We ran PBE+D3 on a sheet of Sb2Se2Te (space group R-3m) (3 layers) and found that its electron affinity (EA) is 4.66 eV.

We ran PBE+D3 on ordered Ge0.5Si0.5O2(001) (space group P21/c, monoclinic) (4.7 Å film) and found that its electron affinity (EA) is 4.22 eV.

When a (110) film of GaP (about 10 Å thick, with As for the outermost P) is calculated with PBEsol, the electron affinity (EA) is 4.29 eV.

When RbCuTe(100) (space group P4/nmm, tetragonal) (11.8 Å film) is calculated with HSEsol, the electron affinity (EA) is 2.10 eV.

We ran HSE06 on a nanosheet of Al4PN3 and found that its electron affinity (EA) is 2.81 eV.

When a nanosheet of molybdenum disulfide (MoS2) is calculated with LDA, the electron affinity (EA) is 4.56 eV.

We ran optB86b-vdW on a nanosheet of ordered GaTe0.5Se0.5 (space group P-3m1, trigonal) (1 layer) (remark: doubtful) and found that its electron affinity (EA) is 4.01 eV.

When a nanosheet of TiSSe (space group R3m, rhombohedral) (2 layers) is calculated with r2SCAN+rVV10 (remark: doubtful), the electron affinity (EA) is 5.83 eV.

When a sheet of W2SSe3 (space group C2/m) (2 layers) is calculated with HSE06@PBE, the electron affinity (EA) is 3.64 eV.

Experiment gives AgCl (Fm-3m) an electron affinity of 3 eV. We ran r2SCAN+rVV10 on B1 silver chloride(110) (3.8 Å film) and found that its electron affinity (EA) is 4.11 eV.

When a nanosheet of alpha-lead(II) oxide (space group P4/nmm, tetragonal) (3 layers) is calculated with r2SCAN, the electron affinity (EA) is 2.32 eV.

We ran LDA on a sheet of Bi2SSe2 (space group R-3m) (1 layer) and found that its electron affinity (EA) is 5.33 eV.

When a film, in (010) orientation, of ordered Sc0.5In0.5N (about 9 Å thick, with Y for the outermost Sc) is calculated with HSE06, the electron affinity (EA) is 1.73 eV.

When ordered Cd0.5Zn0.5Se0.5Te0.5(11-20) (space group P3m1, trigonal) (6.4 Å film) is calculated with PBEsol, the electron affinity (EA) is 3.75 eV.

In experiments on SnS (Pnma), the electron affinity is 3.65 eV (single crystal, 300 K, XPS and IPES). We ran PBEsol on the (010) surface plane of tin monosulfide (SnS) (space group Pnma, orthorhombic) (8.1 Å film) and found that its electron affinity (EA) is 4.06 eV.

We ran WC on rhombohedral bismuth(11-20) (space group R-3m, rhombohedral) (6.9 Å film) and found that its electron affinity (EA) is 4.19 eV.

When the (110) surface of Pb2SSe (space group P4/mmm) (6.0 Å film) is calculated with PBEsol, the electron affinity (EA) is 3.05 eV.

We ran PBE on the (010) surface plane of aluminum hydride (AlH3) (space group Pnnm, orthorhombic) (11.0 Å film) and found that its electron affinity (EA) is 3.36 eV.

We ran r2SCAN on chalcopyrite copper aluminum disulfide(110) (space group I-42d, tetragonal) (7.4 Å film) and found that its electron affinity (EA) is 3.55 eV.

We ran rev-vdW-DF2 on a nanosheet of CrAlO2Cl2 (space group Pmm2, orthorhombic) (1 layer) (remark: doubtful) and found that its electron affinity (EA) is 4.89 eV.

When cubic sodium selenoantimonate(001) (14.8 Å film) is calculated with revPBE+D3(BJ), the electron affinity (EA) is 4.59 eV.

We ran HSE06 on a nanosheet of Ge4H (with Cl for the outermost H) and found that its electron affinity (EA) is 5.34 eV.

We ran WC on a film, in (110) orientation, of gallium nitride (GaN) (about 8 Å thick, with In for the outermost Ga) and found that its electron affinity (EA) is 4.76 eV.

When SiO2 (amorphous) is measured, the electron affinity is 0.9 eV (298 K). When the (0001) surface of α-quartz SiO2 (space group P3221) (18.4 Å film) is calculated with HSE06@PBE, the electron affinity (EA) is 4.26 eV.